Calculated properties

According to rev-vdW-DF2, Ru(acac)2(CO)2 adsorbed on Ru(0001) precovered with 13.2 Al per nm² (1.59 nm² cell, acac: acetylacetonate) (remark: this method missed its lab check on clean surfaces; the surface itself rearranges; the search may have missed a lower arrangement of the layer; it binds differently on the clean surface) has a change in adsorbate binding energy from the clean surface (positive = weakened, negative = strengthened) of -0.56 eV. According to r²SCAN ΔSCF on r²SCAN+rVV10 geometries, a Si atom (in C3H9Si; bonded to 3 C, and to C of the surface) of the adsorbed product of the step C-H* + SiMe3(NMe2) → C-SiMe3* + HNMe2 on diamond(111):H with one H bonded to every top-layer C (1.14 nm⁻² coverage) (remark: not checked against measurements; the product may have lower forms) has a Si 2p3/2 core-level shift relative to Si bonded to N and 3 C in gas-phase SiMe3(NMe2) of -1.38 eV, an initial-state Si 2p3/2 core-level shift vs. Si bonded to N and 3 C in gas-phase Me3SiNMe2 of 0.26 eV and a final-state effect on the Si 2p3/2 BE shift, referenced to Si bonded to N and 3 C in the gas-phase DMATMS molecule of -1.64 eV. At the rev-vdW-DF2 level, an ordered monolayer of the phosphonic acid C12H27O3P (R-PO(OH)2 → RPO3H* + ½ H2, R = dodecyl) on clean Ni(111) single-crystal surface (4.81 molecules/nm², 1 per cell) (remark: this kind of calculation missed its lab check; such changes were mostly too negative) shows a work function change upon coating of -1.30 eV. At the PBEsol on rescaled r²SCAN geometries level, a freestanding 0.74 nm thick membrane with (100) surface orientation, made of Ni$_2$Si in #62 ([010] transport at 300 K, 18-atomic-layer slab with two Ni-terminated surfaces, each cleaved 0.63 Å above the underlying Ni layer) (remark: not checked against measurements) shows a ballistic Landauer conductance per width of 7.46 G₀/nm, a Sharvin conductance per unit area of 0.781 ×10¹⁵ S/m², a Sharvin conductance per unit area relative to the bulk value of 1.18 and a (σ/τ)/(σ/τ)_bulk at equal constant τ of 1.06. At the HSE06 ΔSCF on r²SCAN+rVV10 geometries level, an O atom (in C3H9O4Si; bonded to 2 O) of the adsorbed product of the step O-SiMe2(OMe)* + O3 → O-SiMe(OMe)(OOOMe)* (earlier: SiMe2(OMe)2 binds at O-H and loses OMe as MeOH) on α-cristobalite SiO$_2$(101) slab with single (Q3) silanols at a coverage of 4.9 nm⁻² (0.61 nm⁻² coverage) (remark: not checked against measurements; the product may have lower forms; less sure, as electrons probably drifted into a level that the hole pulls down) shows a ΔE$_B$(O 1s) vs. gaseous O$_3$ (O bonded to 2 O) of -6.47 eV. At the G0W0@ωB97X-D3(BJ)//ωB97X-D3(BJ) level, gaseous BBr3(CO) (name: tribromo(carbonyl)boron) (remark: not checked against measurements) shows an ionisation energy of occupied level 9, counted from the highest, degenerate levels grouped of 21.7 eV, an ionisation energy of occupied level 10, counted from the highest, degenerate levels grouped of 24.1 eV, an ionisation energy of occupied level 11, counted from the highest, degenerate levels grouped of 25.5 eV and an ionisation energy of occupied level 12, counted from the highest, degenerate levels grouped of 37.9 eV. At the ωB97M-V/SMD//B3LYP-D4 level, the first transition state in the aqueous oxidation of the Si-H bond of SiH(SiH3)2-H (a cluster model of silicon) by H2O2 (1 further explicit water, etchant at 1 mol/L, multistep oxidation; at this point: Si-O forms) shows a WBI of the Si–H bond to the leaving group of 0.84, an intrinsic atomic orbital partial charge on the central silicon atom of 0.29 e, an IAO atomic charge on the departing H atom of -0.22 e and a bond order (Wiberg) of the nascent Si–O bond of 0.16. At the r²SCAN on HSE06 geometries level, Cd on Ga's site next to Cd on Ga's site in zinc-blende GaP in F-43m (charge -1, spin 1/2, about C2v symmetry, nucleus: Ga with 4 P at 2.33 to 2.37 Å, 4.48 Å from the atom with the most spin, mean of 4 alike) shows a site spin magnetisation (Voronoi-cell integration) of -0.001 electrons. According to r2SCAN, C interstitial near the amorphous HfO$_2$/amorphous InGaZn$_4$O$_7$ interface (4.3 Å into the amorphous HfO2 from interface 1, bonded to 3 O at charge +4, bonded to 1 Hf + 2 O at charge +2) (remark: one site in one model; one charge is only metastable; includes a wider rearrangement of the stack; not converged with the cell's size; the same calculation in HSE06 missed its lab check) has a (+4/+3) charge transition level above the VBM of amorphous InGaZn$_4$O$_7$ of 3.15 eV, a (+4/+2) charge transition level above the VBM of amorphous InGaZn$_4$O$_7$ of 2.28 eV and a (+3/+2) charge transition level above the VBM of amorphous InGaZn$_4$O$_7$ of 1.42 eV. At the rev-vdW-DF2 level, gaseous Sr(C11H14F6NO3)2 (C11H14F6NO3 has SMILES CCOCCOCCN=C(C=C([O-])C(F)(F)F)C(F)(F)F) (from the crystal with space group P21, 4 formula units per primitive cell, hypothetical packing copied from the Ba analogue) shows a permanent electric dipole moment (μ) of 11.72 D, a ⟨Sr–O⟩ of 2.573 Å and a ⟨Sr–N⟩ of 2.762 Å. According to PBEsol ΔSCF on HSE06 geometries, an O atom (bonded to 2 Si at 1.65 Å with an angle of 134°; 1.5 Å from the defect's centre; 0.9 Å into the amorphous SiO2 from the interface at the Si face (0001) of 4H-SiC) at an O vacancy with added H (charge 0; spin moment 1 μB; 1.6 Å into the amorphous SiO2 from the interface at the Si face (0001) of 4H-SiC) in a stack of nitrided SiO$_2$ layer on the basal faces of 4H-SiC (remark: atoms' shifts narrowly missed their lab check; one small model of the interface; a lower structure may be missing) has a ΔE$_B$^initial(O 1s) vs. the same atom without the defect of -0.01 eV and an O 1s ΔBE, final-state part (with defect minus without, same atom) of -0.07 eV. At the HSE06 on r²SCAN geometries level, a Ga atom (bonded to 4 O at 1.80 to 1.90 Å) (the lower in coupling of 2 such) in amorphous Ga-Zn-O with Ga:Zn = 1:1 (pristine structure from quench run 4) (remark: such values missed their lab check; a learned potential made the glass) shows a ⁷¹Ga QCC (C_Q) of -12.8 MHz. At the HSE06 level, the F$_{O}$–Ti$_{Hf}$ pair in ordered Hf$_{0.5}$Zr$_{0.5}$O$_2$ in #7 (polar orthorhombic phase, Hf and Zr in alternate (001) planes, charge -1, spin 1, on the O site with 2 Hf and 1 Zr at a mean 2.11 Å, about C1 symmetry, nucleus: Ti with 6 O at 2.16 to 2.40 Å and 1 F at 2.19 Å, part of the defect and with the most spin) (remark: transition-metal guests' couplings missed their lab check; much of the isotropic part may be the PAW potential's error; the orbital term is left out, and may be large) shows a smallest-magnitude principal value of the ⁴⁷Ti hyperfine tensor of 37.8 MHz, an intermediate-magnitude principal value of the ⁴⁷Ti hyperfine tensor of 43.9 MHz, a ⁴⁷Ti principal hyperfine coupling constant (largest in magnitude) of 46.0 MHz and a core-polarization (CP) term of the ⁴⁷Ti contact hyperfine interaction of 51.2 MHz. At the rev-vdW-DF2//r²SCAN+rVV10 level, the reaction Sn* + 4 F* + pyridine(g) → Sn vacancy + SnF4(py)(g) (py = pyridine) at a top Sn atom (originally bonded to 5 O and 1 F) on fluorinated rutile SnO2(110), with 9.3 F per nm² (1.29 nm² cell) (remark: not checked against measurements; sensitive to the slab's thickness) shows an overall reaction energy, normalised to the number of atoms removed of 3.41 eV. According to DD-RSH-CAM, platinum replacing dysprosium in cubic Dy2O3 (substitutional on Wyckoff letter d (multiplicity 24), surrounded by 6 oxygen atoms averaging 2.28 Å away) (remark: the carriers may be the host's own; a charge may not be stable; a further charge may be stable) has a highest stable charge q of 3 e. At the HISS level, the C$_{i}$–O$_{i}$ pair in 4H-SiC in #186 (spin magnetic moments of 1 and 0 μB in charge states -1 and -2, respectively) (remark: the carrier moves to other atoms on the way, and a lower barrier may exist; such barriers missed their lab check, and real ones can be far lower) shows a Marcus-theory energy barrier to hole capture, initial charge -2 of 2.09 eV.